Computed values

According to DFT-r2SCAN, ZnGa2Se4 (P-42m) (at 300 K) has a size of cubic forces relative to harmonic forces in per cent for classical thermal motion of 18, a percent of heat-carrying phonon scattering due to four-phonon processes of 9 and a tunnelling contribution as a percentage of thermal conductivity of 1.

At the r²SCAN + SOC level, electrons in Zr2Pd2AlBi (I-42d) (remark: The undoped crystal's own electrons and holes change the coefficient by 10 μV/K or more up to 10¹⁸ per cm³ at 600 K and up to 10¹⁹ at 900 K, and the second set's often at heavier doping and lower temperature too. Those values hang on the gap, and on giving electrons and holes the same relaxation time. HSE06 gives these bands a gap of 0.68 eV) shows a 900 K Seebeck coefficient when doped to 1e+18 carriers per cubic centimeter of -221 μV K⁻¹, a 900 K Seebeck coefficient when doped to 1e+19 carriers per cubic centimeter of -315 μV K⁻¹, a 900 K Seebeck coefficient when doped to 1e+20 carriers per cubic centimeter of -299 μV K⁻¹ and a 900 K Seebeck coefficient when doped to 1e+21 carriers per cubic centimeter of -132 μV K⁻¹.

At the DFT-r2SCAN level, spinel copper thiochromite shows a Cu RMS displacement per axis at 0 K of 0.045 Å, a Cr RMS displacement per axis at 0 K of 0.043 Å and a S RMS displacement per axis at 0 K of 0.048 Å.

At the DFT-r2SCAN level, NaCl-type sodium hydride (300 K) shows a median heat-carrier MFP of 28 nm, a median group velocity of heat-carrying phonons of 3.0 km/s and a median τ_ph (heat carriers) of 8.4 ps.

According to DFT-r2SCAN, K₂CdCr₂O₈·2H₂O (P1̄) (300 K) has a median heat-carrier MFP of 8.9 nm, a median group velocity of heat-carrying phonons of 2.1 km/s and a median τ_ph (heat carriers) of 3.7 ps.

According to DFT-r2SCAN, NaBa3NbO6 (R-3c) (at 600 K) has a lattice thermal conductivity along the a axis within a single 100 nm grain of 1.4 W/m·K, a grain-interior phonon thermal conductivity parallel to b at 100 nm grain size of 1.4 W/m·K and a c-axis lattice thermal conductivity of a single 100 nm grain of 1.6 W/m·K.

At the HSE06 + SOC level, conduction-band electrons in Ag₂BeGeS₄ (I4̄) shows a (PF/τ)_max (300 K) of 5.0 ×10¹⁰ W/(m K² s), a (PF/τ)_max (600 K) of 15 ×10¹⁰ W/(m K² s) and a (PF/τ)_max (900 K) of 25 ×10¹⁰ W/(m K² s).

At the HSE06 + SOC level, electrons in Ba2MgH6 (P-3m1) shows a maximum power factor per unit relaxation time (PF/τ) for Seebeck magnitudes ≥ 100 μV/K at 300 K of 17 ×10¹⁰ W/(m K² s).

According to DFT-r2SCAN, ZnHfN₂ (P3m1) has a max. longitudinal piezo coefficient e of 2.37 C/m2, a highest longitudinal piezoelectric charge constant d of 12.1 pC/N, a maximum piezoelectric strain constant in shear of 23.7 pC/N, an absolute value of the hydrostatic piezoelectric modulus d_h of 0.7 pC/N, a maximum longitudinal piezoelectric voltage coefficient of 32.7 mV m/N and a largest squared thickness coupling factor of 4.1 %.

At the r²SCAN + SOC level, p-type carriers in CaZrN₂ (R3̄m) (remark: The undoped crystal's own electrons and holes change the coefficient by 10 μV/K or more up to 10¹⁸ per cm³ at 900 K, and the second set's often at heavier doping and lower temperature too. Those values hang on the gap, and on giving electrons and holes the same relaxation time. r2SCAN usually makes a gap too narrow. HSE06 gives these bands a gap of 1.38 eV) shows a 300 K Seebeck coefficient when doped to 1e+18 carriers per cubic centimeter of 467 μV K⁻¹, a 300 K Seebeck coefficient when doped to 1e+19 carriers per cubic centimeter of 276 μV K⁻¹, a 300 K Seebeck coefficient when doped to 1e+20 carriers per cubic centimeter of 115 μV K⁻¹ and a 300 K Seebeck coefficient when doped to 1e+21 carriers per cubic centimeter of 37 μV K⁻¹.

According to r²SCAN+rVV10, RbTbSe₂ (R3̄m) (300 K) has a lattice thermal conductivity along the a axis within a single 100 nm grain of 3.1 W/m·K, a grain-interior phonon thermal conductivity parallel to b at 100 nm grain size of 3.1 W/m·K and a c-axis lattice thermal conductivity of a single 100 nm grain of 1.6 W/m·K.

According to r²SCAN+rVV10, spinel CdSc₂Se₄ (remark: without LO-TO splitting) has a maximum zone-center phonon frequency (no LO-TO splitting) of 304 cm⁻¹.

At the r²SCAN+U and HSE06 level, SrCa₃V₄O₁₂ (Pm) shows an electronic dielectric constant of 5.80, an ε_ionic of 55.8, a RI of 2.41, a n_max − n_min of 0.119, a reflectivity below the band gap of 0.171 and an electronic polarizability of 32.2 Å³ per formula unit.

At the r²SCAN+rVV10 level, Sb₈S₉ (R3̄m) (remark: has imaginary modes; may be too low, without LO-TO splitting) shows an ω_max of 283 cm⁻¹.

Experimentally, BaZrO3 (Pm-3m) has an electronic permittivity of 4. According to DFT-HSE06, cubic barium zirconium oxide has an electronic dielectric constant of 4.24, a RI of 2.06, a n_max − n_min of 0.000, a reflectivity below the band gap of 0.120 and an electronic polarizability of 9.22 Å³ per formula unit.

At the r²SCAN+U level, grattarolaite (Fe₃O₃(PO₄)) (R3m) (300 K) shows an a-axis lattice thermal conductivity of 4.3 W/m·K, a κ_ph ∥ b of 4.3 W/m·K and a lattice thermal conductivity κ_l in the c direction of 4.5 W/m·K.

According to HSE06 + SOC, p-type carriers in BaZnAsF (P4/nmm) has a maximum power factor per unit relaxation time (PF/τ) for Seebeck magnitudes ≥ 100 μV/K at 300 K of 6.5 ×10¹⁰ W/(m K² s).

At the DFT-r2SCAN level, pyrochlore LHO (Fd3̄m) (300 K) shows a size of cubic forces relative to harmonic forces in per cent for classical thermal motion of 14, a percent of heat-carrying phonon scattering due to four-phonon processes of 15 and a tunnelling contribution as a percentage of thermal conductivity of 20.

At the DFT-r2SCAN level, Sr₂CuRuO₆ (Cm) (remark: without LO-TO splitting) shows a maximum zone-center phonon frequency (no LO-TO splitting) of 667 cm⁻¹.

According to r²SCAN + SOC, electrons in Y3TaO7 (P-1) has a 900 K Seebeck coefficient when doped to 1e+18 carriers per cubic centimeter of -749 μV K⁻¹, a 900 K Seebeck coefficient when doped to 1e+19 carriers per cubic centimeter of -550 μV K⁻¹, a 900 K Seebeck coefficient when doped to 1e+20 carriers per cubic centimeter of -352 μV K⁻¹ and a 900 K Seebeck coefficient when doped to 1e+21 carriers per cubic centimeter of -157 μV K⁻¹.

According to DFT-r2SCAN, fergusonite yttrium orthoniobate has an ω_max of 844 cm⁻¹, a highest long-wavelength LO phonon frequency ω_LO of 844 cm⁻¹, a phonon band center of 368 cm⁻¹, a T_D derived from the average phonon frequency of 707 K, a largest phonon DOS gap of 41 cm⁻¹ and a zero-point energy of 68.5 meV atom⁻¹.

According to DFT-r2SCAN, sodium yttrium sulfide (R3̄m) (600 K) has a median heat-carrier speed in the least thermally conductive direction of 1.9 km/s and a median relaxation time τ of the heat carriers in the most thermally resistive direction of 6.1 ps.

At the DFT-r2SCAN level, Hf2Si (I4/mcm) (at 300 K) (remark: metallic, and in good metals electrons carry most of the heat; the lattice part leaves out scattering by electrons, so may be too high) shows an electronic heat conductivity λ_e at 300 K by the Wiedemann–Franz–Lorenz law of 32 W/m·K, an a-axis lattice thermal conductivity of 46 W/m·K, a κ_ph ∥ b of 46 W/m·K and a lattice thermal conductivity κ_l in the c direction of 53 W/m·K.

At the HSE06 + SOC level, holes in Ba2Sr2P2O (I4/mmm) shows a maximum power factor per unit relaxation time (PF/τ) for Seebeck magnitudes ≥ 100 μV/K at 300 K of 5.9 ×10¹⁰ W/(m K² s) and a maximum power factor per unit relaxation time (PF/τ) for Seebeck magnitudes ≥ 100 μV/K at 600 K of 19 ×10¹⁰ W/(m K² s).